r2SCAN+SOC gives Al4Pd5Y [P4/mmm] (uniaxial strain ε = -1.5% along [100]) a volume per atom of 15.4 Å^3/atom.
MS2 gives CsCl-type RuV (initially P4/mmm) (remark: doubtful: it includes the strain energy of another functional's geometry) an enthalpy of formation of -0.26 eV atom⁻¹.
r2SCAN+rVV10 predicts that Tl2SnF2Cl4 [C2/m] (+2% biaxial strain in the (001) plane) has a theoretical band-gap energy of 3.34 eV.
PBEsol+DMFT predicts that Ir4VSi5 [P3m1] has a long-time d-shell moment in the paramagnet (maximum over sites) of 0.219 μB, a largest instantaneous d-shell moment m_inst of 1.779 μB and an effective mass enhancement of 1.095.
DFT (PBEsol) gives PdSrSb [P63/mmc] a DOS within ~0.2 eV of E_F of 0.909 states/eV per atom, a G_Hill of 23.38 GPa, a polycrystalline Young's modulus (Hill) of 62.10 GPa, a c11 of 122.7 GPa, a c12 of 83.40 GPa and a c13 of 35.05 GPa.
HSE06 hybrid DFT gives GaCd2LiS4 [I-4] ((001) in-plane biaxial strain of +4.5%) a volume per atom of 23.2 Å^3/atom.
MACE-MPA-0+D3(BJ) (machine-learned potential) gives GaIn7Sb5As3 [P3m1] a volume per atom of 31.8 Å^3/atom.
HSE06 hybrid DFT predicts that Au2Ba4AsP [P2/m] has a theoretical band-gap energy of 0.86 eV.
PBEsol+DMFT predicts that V5Te4 [I4/m] (+1.5% shear strain between [001] and [110]) has a theoretical band-gap energy of 0.00 eV.
DFT (PBEsol) gives Ni4PtRh5 [P3m1] (uniaxial strain ε = -3.6% along [0001]) (remark: doubtful) an average Poisson strain of 1.170 %.
DFT (PBEsol) gives Mn5Ta4Y [P4/mmm] a theoretical band-gap energy of 0.00 eV.
DFT (PBEsol) predicts that Nb4CdCaO12 [C2/m] ([010] axis strained by -1.5%, remaining dimensions unchanged) has an energy difference ΔE with respect to the unstrained lattice of 2.777 meV atom⁻¹ and a stress along the uniaxial loading direction (positive for tension) of -4.158 GPa.
DFT-LDA predicts that Nb4Ta5 [Fmmm] (remark: doubtful: it includes the strain energy of another functional's geometry) has an enthalpy of formation of 0.02 eV atom⁻¹.
r2SCAN meta-GGA predicts that In3AlRh2Cu2Fe4Hf4 [Fmm2] (remark: not the ground state) has a crystal density of 10.80 g/cm³, an average nearest-neighbor distance of 2.671 Å, a lattice constant a of 8.893 Å, a unit-cell edge length b of 8.920 Å, a length of lattice vector c of 12.73 Å and a Cu-site bond length averaged over the 14 nearest neighbours of 2.918 Å.
RPA@r2SCAN gives TiZrSi [P4/nmm] an enthalpy of formation of -0.42 eV atom⁻¹.
SevenNet-l3i5 (machine-learned potential) predicts that Au3Ag4Zn2In3 [P3m1] has a volume per atom of 19.4 Å^3/atom.